6.25 cat.% Gd + 3.12 cat.% Ce co-doped tetragonal ZrO2 (P42/nmc) with compensating O vacancies on 1.56% of O sites, stress-free, Zr29Gd2CeO63 SQS supercell, one configuration | HSE06 (remark: not checked against measurements) | shortest edge of the pseudocubic cell: 5.111 Å | middle edge of the pseudocubic cell: 5.122 Å | longest edge of the pseudocubic cell: 5.187 Å
densified amorphous SiO2, one Cl2 molecule, at one cell's lowest site, centred 2.48 Å from the nearest atom of the undisturbed glass, closest contact Cl to O 2.61 Å | r²SCAN on r²SCAN+rVV10 geometries (remark: not checked against measurements; the glass is a bond-switching model; for the intact gas, which may also react with the glass) | solution energy (from the free gas, negative if bound): 0.84 eV
the reaction CH2N* → HCN* + H* on Al/Ni-terminated NiAl(110) | optB88-vdW//rev-vdW-DF2 (remark: the same calculation in rev-vdW-DF2 missed its lab check) | activation barrier from the adsorbed reactant: 1.32 eV
Sb in place of one N atom in the top plane of the TiN(100) surface, Sb relaxes off the site | BEEF-vdW on rescaled rev-vdW-DF2 geometries (remark: the same calculation in rev-vdW-DF2 missed its lab check on pure metals) | substitution energy (Sb taken from gaseous SbH3 minus 3/2 H2, N returned to gaseous NH3 minus 3/2 H2): -0.78 eV
IGZO (P2/m), lithium–hydrogen defect pair (Li_Zn–H_i), ordered-cation model, N↑ − N↓ equivalent to 1 μB at q = +1 and 0 μB at q = 0 | DD-r²SCAN (remark: from an extrapolated curve; such barriers missed their lab check, and real ones can be far lower) | Marcus capture barrier (electron capture at charge +1): 0.97 eV | classical capture barrier from the configuration-coordinate curves (hole capture at charge 0): 0.02 eV | Marcus capture barrier (hole capture at charge 0): 0.03 eV
3C-silicon carbide, platinum-on-carbon substitution (Pt_C), charge state q = 0 | HSE06 (partly with r²SCAN force constants) + T-matrix and Boltzmann transport (remark: the same calculation in r2SCAN missed its lab check; from a small supercell, whose images affect the defect strongly) | lattice thermal conductivity at 300 K (1e17 defects/cm³): 536 W/(m K) | lattice thermal conductivity at 300 K (1e18 defects/cm³): 504 W/(m K) | lattice thermal conductivity at 300 K (1e19 defects/cm³): 373 W/(m K) | lattice thermal conductivity at 300 K (1e20 defects/cm³): 149 W/(m K)
interstitial Ga in a-SiCN:H with 39 at.% H, defect charge 0, energetically preferred site of each cell, arithmetic mean over cells | DD-PBE0 on r²SCAN geometries (remark: not checked against measurements; the glass is a bond-switching model; the glass settled further in some cells) | solution energy (against a free Ga atom): -0.94 eV
gas-phase dissociative electron attachment e⁻ + Mo(MeCp)2 → Mo(MeCp)⁻ + MeCp | PBE0-D3(BJ)//ωB97X-D3(BJ) (remark: not checked against measurements) | thermochemical threshold energy at 0 K: 4.41 eV
reaction H2O* + O* → 2 OH* on Si-terminated C49-TiSi2(021) (axes a < c < b) | rev-vdW-DF2 (remark: not checked against measurements) | reaction energy (each species adsorbed separately): -0.95 eV
the reaction 2 Ni(dmap)2(g) + SiH3N(CH3)2(g) → Ni2Si(s) + 4 CH3N(CH3)CH2C(CH3)O(g) + CH3NCH2(g) + 4 H2(g), dmap: 1-dimethylamino-2-propoxide | ωB97M(2) with measured sublimation enthalpies and rev-vdW-DF2's formation energy of the solid (remark: the same calculation in ωB97M-V missed its lab check) | reaction enthalpy at 298 K: 2.88 eV
the gas-phase ligand exchange Co(CH2CHCH2)(CO)3 + Al(CH3)2Cl → CoCl(CO)3 + Al(CH2CHCH2)(CH3)2 | collision-limit rate theory on ωB97M-V//ωB97X-D3(BJ) (remark: not checked against measurements; no saddle was found, and the real rate may be far lower; needs a change of spin, so may be far slower) | log10 of an upper bound on the rate constant in cm³ molecule⁻¹ s⁻¹ (100 °C, triplet path, high-pressure limit): -17.8 | log10 of an upper bound on the rate constant in cm³ molecule⁻¹ s⁻¹ (200 °C, triplet path, high-pressure limit): -15.5 | log10 of an upper bound on the rate constant in cm³ molecule⁻¹ s⁻¹ (300 °C, triplet path, high-pressure limit): -14.0 | log10 of an upper bound on the rate constant in cm³ molecule⁻¹ s⁻¹ (400 °C, triplet path, high-pressure limit): -13.0
m-phase Hf0.5Zr0.5O2 (P21/c) with a germanium content of 6.25% of all cations, stress-free, Hf15Zr15Ge2O64 SQS supercell, one configuration | HSE06 (remark: not checked against measurements) | shortest edge of the pseudocubic cell: 5.119 Å | middle edge of the pseudocubic cell: 5.135 Å | longest edge of the pseudocubic cell: 5.339 Å
Al3Ti (I4/mmm), Ti on Al's site paired with one Al vacancy, D022 structure | RPBE (remark: the same calculation in r2SCAN missed its lab check on diffusion in compounds; its lowest form is Ti vacancy plus 2 × Ti on Al's site; uses lower magnetic states in which it wasn't relaxed) | effective formation energy (stoichiometric crystal at 300 °C): 2.97 eV
non-crystalline Ga-Zn oxide of metal composition Ga:Zn = 2:1, Ga atom (neighbours O at 1.84, 1.89 and 1.89 Å; nearest metal Ga at 3.03 Å; 1.77 Å from the defect) with the most spin in its sphere at an O vacancy (charge +1; the missing O was bonded to 3 Ga; nearest metals Ga at 1.8 Å, Ga at 1.8 Å, Ga at 2.6 Å, Ga at 3.5 Å and Ga at 3.5 Å) | r2SCAN (remark: not checked against measurements; a learned potential made the glass; this method's Ga and In couplings were 30 to 70% too small in two measured radicals; the isotropic part lacks core polarization; this form is never the stable one in HSE06) | isotropic ⁶⁹Ga hyperfine coupling: 2415 MHz | principal ⁶⁹Ga hyperfine value (smallest in size): 2344 MHz | principal ⁶⁹Ga hyperfine value (middle in size): 2346 MHz | principal ⁶⁹Ga hyperfine value (largest in size): 2554 MHz
the second transition state in the aqueous cleavage of the Si-Cl bond of Si(SiH3)3-Cl (a cluster model of silicon after a halogen's etch) by water, 3 further explicit waters, in pure water, associative path; at this point: Si-Cl breaks and H transfer | B3LYP-D4/C-PCM | Si-Cl distance (bond to the leaving group): 2.640 Å | magnitude of the imaginary frequency: 234 cm-1
isolated system of one neutral helium atom and one neutral ruthenium atom, lowest-energy state found, with respect to the isolated atoms | scalar-relativistic r²SCAN (remark: not checked against measurements) | interaction energy (2.2 Å apart): 0.278 eV | interaction energy (2.4 Å apart): 0.176 eV | interaction energy (2.6 Å apart): 0.112 eV | interaction energy (2.8 Å apart): 0.071 eV | interaction energy (3 Å apart): 0.044 eV